Simulation summary

(0001)-oriented intermetallic VCo2Ni surface [R-3m], 17.9 Å thick by MACE-MPA-0 (machine-learned potential) -> surface energy 2.57 J/m2
(110)-oriented CuAsO4 surface [I4_1md], 9.0 Å thick by LDA (remark: doubtful: it includes the strain energy of another functional's geometry) -> surface energy 0.75 J/m2
(101)-oriented intermetallic TiNb4Mo5 surface [P4/mmm], 12.5 Å thick by r²SCAN+SOC (remark: doubtful: it includes the strain energy of another functional's geometry) -> surface energy 2.96 J/m2
(100)-oriented intermetallic Rh3CuGa4 surface [I4/mmm], 8.0 Å thick by HSE06 (remark: doubtful: it includes the strain energy of another functional's geometry) -> surface energy 1.38 J/m2